## Ta3N5 [Cmcm], Sb on Ta's site, on the 8f site with 6 N neighbours at a mean 2.09 Å
DFT-HSE06 results
nearest-neighbour Sb–N distance, charge state 0: 2.00 Å
off-center distance of the Sb dopant, charge state 0: 0.05 Å

## Al₇BN₈ [Cm], antimony-for-aluminum substitution, ordered alloy, Wyckoff position 4b, coordinated by 4 N at an average distance of 1.90 Å
DD-RSH-CAM results
nearest-neighbour Sb–N distance, charge state -2: 2.12 Å
off-center distance of the Sb dopant, charge state -2: 0.37 Å
nearest-neighbour Sb–N distance, charge state -3: 2.20 Å
off-center distance of the Sb dopant, charge state -3: 0.47 Å

## β-Si₃N₄, antimony-for-silicon substitution
DFT-HSE06 results
nearest-neighbour Sb–N distance, charge state +1: 1.92 Å
off-center distance of the Sb dopant, charge state +1: 0.09 Å
nearest-neighbour Sb–N distance, charge state -1: 2.03 Å
off-center distance of the Sb dopant, charge state -1: 1.68 Å
nearest-neighbour Sb–N distance, charge state -3: 2.10 Å
off-center distance of the Sb dopant, charge state -3: 1.95 Å

## ordered Sc₀.₁₂₅Al₀.₈₇₅N [Cm], antimony-for-aluminum substitution, ordered-alloy cell, site 2a, N coordination number 4, mean interatomic distance to these N atoms 1.91 Å
DD-RSH-CAM results
nearest-neighbour Sb–N distance, charge state +2: 1.95 Å
off-center distance of the Sb dopant, charge state +2: 0.03 Å
nearest-neighbour Sb–N distance, charge state 0: 2.05 Å
off-center distance of the Sb dopant, charge state 0: 0.07 Å
nearest-neighbour Sb–N distance, charge state -1: 2.17 Å
off-center distance of the Sb dopant, charge state -1: 0.22 Å

## wurtzite InN [P6₃mc], antimony-for-indium substitution
DD-RSH-CAM results
nearest-neighbour Sb–N distance, charge state +2: 2.02 Å
off-center distance of the Sb dopant, charge state +2: 0.01 Å